DFT results

With HSE (33% exact exchange) defect energies in mass action, we obtain for SnSe doped to 10^19.3 cm⁻³ with potassium and grown at 625 °C with the anion chemical potential a fraction 0.7 of the way from the anion-poor to the anion-rich limit a log₁₀(p/cm⁻³) of 19.46, a base-10 logarithm of the compensating charge per cubic centimeter of 16.45, a log₁₀ of the solubility C_sol in cm⁻³ of 18.82 and a supersaturation (μ − μ_sat) of 0.107 eV.

With r2SCAN+rVV10, we obtain for Ca2ZnBi2 [Cmc21] a net spin moment of 0.00 μB per atom.